First-principles data

## InGaZnO4 (amorphous, low density, 5.24 g/cm³), In atom (bonded to 5 O; 2.64 Å from the defect) at interstitial H (charge +1; as a hydroxyl; nearest metals Zn at 2.6 Å, In at 2.6 Å, In at 2.7 Å, Zn at 2.9 Å and Zn at 3.1 Å)
HSE06 on r2SCAN geometries results
remark: such values missed their lab check, which had only other elements; a learned potential made the glass
¹¹⁵In C_Q: -151 MHz

## a-InGaZnO (In:Ga:Zn = 4:2:3), In atom (bonded to 6 O at 2.11 to 2.33 Å), quenched, defect-free, sample ID 1
r²SCAN results
remark: such values missed their lab check, which had only other elements; a learned potential made the glass
¹¹⁵In C_Q: 183 MHz
asymmetry parameter η of the electric field gradient tensor: 0.41

## a-InGaZnO (In:Ga:Zn = 3:1:2), In atom (bonded to 6 O at 2.06 to 2.28 Å), quenched, defect-free, sample ID 2
HSE06 on r2SCAN geometries results
remark: such values missed their lab check, which had only other elements; a learned potential made the glass
¹¹⁵In C_Q: 195 MHz

## a-InGaZnO (In:Ga:Zn = 10:1:1), In atom (bonded to 5 O at 2.10 to 2.23 Å), quenched, defect-free, sample ID 4
r2SCAN with semicore states results
remark: such values missed their lab check, which had only other elements; a learned potential made the glass
¹¹⁵In C_Q: -168 MHz

## amorphous In-Zn mixed oxide with a molar In-to-Zn ratio of 1:1, In atom (bonded to 5 O; to 6 O without the defect; 2.69 Å from the defect) at an O vacancy (charge +2; the missing O was bonded to 3 In and 1 Zn; nearest metals Zn at 2.1 Å, In at 2.4 Å, In at 2.6 Å, In at 2.7 Å and Zn at 2.8 Å)
LAK on r2SCAN geometries results
remark: such values missed their lab check, which had only other elements; a learned potential made the glass; the sign means little, as η is near 1
¹¹⁵In C_Q: -166 MHz

## amorphous In2O3, In atom (bonded to 5 O at 2.09 to 2.17 Å) (the lower in coupling of 2 such), defect-free, quenched sample 3
LAK on r2SCAN geometries results
remark: such values missed their lab check, which had only other elements; a learned potential made the glass
¹¹⁵In C_Q: 121 MHz

## amorphous In-Zn mixed oxide with a molar In-to-Zn ratio of 1:2, In atom (bonded to 6 O at 2.09 to 2.49 Å), quenched, defect-free, sample ID 2
r2SCAN with semicore states results
remark: such values missed their lab check, which had only other elements; a learned potential made the glass; the sign means little, as η is near 1
¹¹⁵In C_Q: -153 MHz

## amorphous In-Ga-Zn oxide (In:Ga:Zn = 3:1:1), In atom (bonded to 6 O; 2.84 Å from the defect) at interstitial H (charge -1; as a hydroxyl; nearest metals Zn at 2.3 Å, Zn at 2.5 Å, In at 2.5 Å, In at 2.8 Å and Ga at 3.0 Å)
HSE06 on r2SCAN geometries results
remark: such values missed their lab check, which had only other elements; a learned potential made the glass; metals trap two of the electrons, and in HSE06 such forms are almost never as stable as charge +1; includes a lasting rearrangement of the glass
¹¹⁵In C_Q: 134 MHz

## amorphous In-Ga mixed oxide with a molar In-to-Ga ratio of 1:2, In atom (bonded to 7 O at 2.05 to 2.56 Å), quenched, defect-free, sample ID 1
LAK on r2SCAN geometries results
remark: such values missed their lab check, which had only other elements; a learned potential made the glass; the sign means little, as η is near 1
¹¹⁵In C_Q: -156 MHz

## a-InGaZnO (In:Ga:Zn = 3:2:1), In atom (bonded to 6 O at 2.09 to 2.26 Å), quenched, defect-free, sample ID 1
LAK on r2SCAN geometries results
remark: such values missed their lab check, which had only other elements; a learned potential made the glass
¹¹⁵In C_Q: -158 MHz

## a-InGaZnO (In:Ga:Zn = 2:1:1), In atom (bonded to 6 O at 2.14 to 2.26 Å) (the higher in coupling of 2 such), quenched, defect-free, sample ID 3
r2SCAN with semicore states results
remark: such values missed their lab check, which had only other elements; a learned potential made the glass
¹¹⁵In C_Q: 188 MHz

## a-InGaZnO (In:Ga:Zn = 5:1:3), In atom (bonded to 6 O; 3.05 Å from the defect) at interstitial H (charge -1; as H on metal; nearest metals Zn at 1.7 Å, In at 2.0 Å, In at 3.0 Å, Zn at 3.1 Å and In at 3.5 Å)
r²SCAN results
remark: such values missed their lab check, which had only other elements; a learned potential made the glass; usually not the lowest form at this charge
¹¹⁵In C_Q: 69 MHz
asymmetry parameter η of the electric field gradient tensor: 0.51

## a-InGaZnO (In:Ga:Zn = 2:1:3), In atom (bonded to 5 O; to 6 O without the defect; 2.52 Å from the defect) at interstitial H (charge -1; as H on metal; nearest metals In at 1.8 Å, In at 2.5 Å, In at 2.9 Å, In at 3.2 Å and Zn at 3.3 Å)
r²SCAN results
remark: such values missed their lab check, which had only other elements; a learned potential made the glass; usually not the lowest form at this charge
¹¹⁵In C_Q: -247 MHz
asymmetry parameter η of the electric field gradient tensor: 0.36

## amorphous In-Ga oxide (In:Ga = 3:1), In atom (bonded to 5 O; to 6 O without the defect; 3.63 Å from the defect) at interstitial H (charge -1; as H on metal; nearest metals In at 1.8 Å, In at 2.0 Å, Ga at 3.3 Å, Ga at 3.4 Å and Ga at 3.5 Å)
LAK on r2SCAN geometries results
remark: such values missed their lab check, which had only other elements; a learned potential made the glass; usually not the lowest form at this charge; includes a lasting rearrangement of the glass
¹¹⁵In C_Q: -262 MHz

## a-InGaZnO (In:Ga:Zn = 5:1:6), In atom (bonded to 5 O; 3.08 Å from the defect) at interstitial H (charge -1; as a hydroxyl; nearest metals In at 2.6 Å, In at 2.7 Å, In at 2.7 Å, Zn at 2.8 Å and Ga at 2.9 Å)
r²SCAN results
remark: such values missed their lab check, which had only other elements; a learned potential made the glass; metals trap two of the electrons, and in HSE06 such forms are almost never as stable as charge +1; includes a lasting rearrangement of the glass
¹¹⁵In C_Q: 288 MHz
asymmetry parameter η of the electric field gradient tensor: 0.58

## a-InGaZnO (In:Ga:Zn = 1:1:2), In atom (bonded to 5 O; 2.74 Å from the defect) at interstitial H (charge +1; as a hydroxyl; nearest metals In at 2.5 Å, Zn at 2.5 Å, In at 2.7 Å, In at 2.7 Å and Zn at 2.7 Å)
LAK on r2SCAN geometries results
remark: such values missed their lab check, which had only other elements; a learned potential made the glass; the sign means little, as η is near 1
¹¹⁵In C_Q: -182 MHz

## amorphous In-Ga-Zn oxide (In:Ga:Zn = 1:3:2), In atom (bonded to 5 O at 2.07 to 2.19 Å), defect-free, quenched sample 1
r2SCAN with semicore states results
remark: such values missed their lab check, which had only other elements; a learned potential made the glass; the sign means little, as η is near 1
¹¹⁵In C_Q: -242 MHz

## amorphous In-Ga oxide (In:Ga = 1:1), In atom (bonded to 5 O at 2.05 to 2.22 Å), defect-free, quenched sample 4
HSE06 on r2SCAN geometries results
remark: such values missed their lab check, which had only other elements; a learned potential made the glass
¹¹⁵In C_Q: 249 MHz

## amorphous In-Ga mixed oxide with a molar In-to-Ga ratio of 2:1, In atom (bonded to 5 O; 2.61 Å from the defect) at interstitial H (charge -1; as H on metal; nearest metals In at 1.9 Å, Ga at 2.4 Å, In at 2.6 Å, Ga at 2.9 Å and In at 3.0 Å)
r²SCAN results
remark: such values missed their lab check, which had only other elements; a learned potential made the glass; usually not the lowest form at this charge
¹¹⁵In C_Q: 178 MHz
asymmetry parameter η of the electric field gradient tensor: 0.56